When orthorhombic Ca2AgAu in Amm2, orthorhombic is calculated with r²SCAN, the mass density is 6.176 g/cm³, the nearest-neighbor distance averaged over all atoms is 3.002 Å, the a-axis length is 4.603 Å, the cell parameter along the b axis is 4.035 Å, the c lattice constant is 11.15 Å and the Ag-site bond length averaged over the 9 nearest neighbours is 3.085 Å.
When tetragonal InScAl2Sb4 in I-4, tetragonal is calculated with r²SCAN, the mass density is 4.480 g/cm³, the nearest-neighbor distance averaged over all atoms is 2.722 Å, the a-axis length is 6.417 Å, the c lattice constant is 12.62 Å and the Sc-site bond length averaged over the 4 nearest neighbours is 2.845 Å.